Cr2Mg6O24RhV9 (C2/m) was studied in r²SCAN, where its mass density equals 4.46 g/cm^3, its signed distance to the hull of all other phases (positive above) equals 44 meV per atom and its crystal binding energy relative to isolated atoms equals 5.80 eV atom⁻¹.
Within r²SCAN, Hf2O5Tl2 (P-1) is found to have a formation energy per atom of -2.67 eV atom⁻¹.
Within HSE, cubic spinel zinc silicate is found to have a theoretical minimum direct band gap of 4.58 eV. In the lab, Zn2SiO4 (willemite, R-3) shows a band gap of 5.4 eV.
Cs6F8HfTe (Fm-3m) was studied in r2SCAN+rVV10, where its mass density equals 4.97 g/cm^3, its signed distance to the hull of all other phases (positive above) equals 24 meV per atom and its crystal binding energy relative to isolated atoms equals 4.38 eV atom⁻¹.
Within r²SCAN, AuBGe30IrNi26Pt4Sb (Pm) is found to have a shear modulus μ of 65 GPa and an elastic modulus of 169 GPa.
dibarium trisilicate (P2_1/c) was studied in r²SCAN, where its mass density equals 3.93 g/cm^3 and its crystal binding energy relative to isolated atoms equals 6.33 eV atom⁻¹. As measured, Ba2Si3O8 (P21/c) has a density of 3.93 g/cm³.
Within r²SCAN, B2GaMo2 (Cmmm) is found to have a compression modulus of 250 GPa.
Within r²SCAN, TiAu2 (I4/mmm) is found to have a site magnetic moment (max.) of 0.65 Bohr magnetons, a μ_0M_s of 0.00 T, an absolute value of the spin polarization at E_F of 0.00 % and an energetic preference for ferromagnetism over the lowest-lying alternative ordering of -18 meV per magnetic atom.